Calculated properties

r²SCAN molecular dynamics predicts that a knocked-on tellurium atom in Sb₂Te₃ (tetradymite structure, primary knock-on atom coordinated by 6 Sb, 140-atom simulation cell at 0 K with the r2SCAN+rVV10 lattice, recoil roughly parallel to one bond, toward the neighbour (about 3° off), 3° from the nearest bond direction, 132° from [0001], straight-line path passing 0.2 Å from the Sb atom 3.2 Å ahead, single 9.09 eV recoil event) has a ΔE_pot at 8.04 fs (relative to the pristine crystal) of 0.19 eV, a ΔE_pot at 11.11 fs (relative to the pristine crystal) of 0.39 eV, a ΔE_pot at 17.37 fs (relative to the pristine crystal) of 1.14 eV, a ΔE_pot at 24.02 fs (relative to the pristine crystal) of 2.60 eV, a ΔE_pot at 36.49 fs (relative to the pristine crystal) of 5.70 eV and a ΔE_pot at 51.8 fs (relative to the pristine crystal) of 3.94 eV. r²SCAN molecular dynamics predicts that a knocked-on phosphorus atom in InP (#216) (E_PKA = 17.2 eV, one run, T = 0 K, 144 atoms, CN = 4 (In), initial velocity ≈3° off [110] and 33° off the PKA→bonded neighbor vector, impact parameter b = 0.2 Å to P 4.2 Å ahead) has a ΔE_pot at 434.41 fs (relative to the pristine crystal) of 10.78 eV, a ΔE_pot at 653.37 fs (relative to the pristine crystal) of 9.90 eV and a ΔE_pot at 976.86 fs (relative to the pristine crystal) of 9.15 eV. HSE06 on r²SCAN geometries gives a knocked-on oxygen atom in InGaZnO₄ (layered Ga/Zn-ordered phase, b < a < c, coordinated to 2 Ga + 2 Zn, 182 atoms, T = 0 K, direction [-0.03 -1 -0.16] at 44° to the closest bond, passing 0.7 Å from the Ga atom 3.9 Å along the path, one run at 17.2 eV recoil) (remark: not checked against measurements; may be off, as a trajectory didn't conserve energy well; may depend on the k-points and the cell's size) a trajectory maximum of E_pot − E_pot(perfect crystal) of 13.22 eV. HSE06 on r²SCAN geometries predicts that a knocked-on nitrogen atom in Si₂N₂O (sinoite-type, a > b > c, coordinated by 3 Si, 200-atom cell, T = 0 K, initial velocity along [0.24 -0.08 -1], 35° from a bond vector toward a neighbor, aimed to miss the Si atom 1.4 Å ahead by 1.0 Å, one run at a recoil energy of 20.6 eV) (remark: not checked against measurements) has a trajectory maximum of E_pot − E_pot(perfect crystal) of 17.26 eV. r²SCAN molecular dynamics gives a recoiling W atom in WSe2 (2H polytype, bonded to 6 Se, 150-atom cell at 0 K, at r2SCAN+rVV10's lattice, kicked about 3° off [-1010], 38° from pointing at a bonded neighbour, on a line that passes 1.6 Å from the W atom 2.9 Å ahead, one trajectory after a recoil of 42.8 eV) a ΔE_pot at 1060.85 fs (relative to the pristine crystal) of 18.14 eV and a ΔE_pot at 1585.16 fs (relative to the pristine crystal) of 15.58 eV.